Computed values

PBEsol on HSE06 geometries gives a tin-on-magnesium substitution (Sn_Mg) in MgO (charge +1, spin 1/2, about Oh symmetry, nucleus: Mg with 6 O at 2.06 to 2.11 Å, 4.25 Å from the atom with the most spin, mean of 6 alike) (remark: this charge is never the stable one) a ²⁵Mg NQCC of -1.02 MHz and a local spin population from Voronoi analysis of 0.009 electrons.